Compound  Case  Theory  Remark  ²⁹Si A-tensor principal component of least magnitude [MHz]  ²⁹Si A-tensor principal component of second-largest magnitude [MHz]  Largest-magnitude principal component of A(²⁹Si) [MHz]
c-Si  tin-vacancy complex (V_Si–Sn_Si), charge 0, spin 1, about D3d symmetry, nucleus: Si with 4 Si at 2.36 to 2.39 Å, 3.92 Å from the atom with the most spin, mean of 6 alike  HSE06  the ground state is unsure; the isotropic part lacks core polarization  -2.98  -3.06  -5.85